Calculated properties

## Sn₃Si₂GeN₈ (Cm, monoclinic)
rev-vdW-DF2 results
remark: doubtful: it includes the strain energy of another functional's geometry
mixing enthalpy with respect to Imm2 Sn₃Ge₃N₈ and Imm2 Sn₃Si₃N₈: 17.13 meV atom⁻¹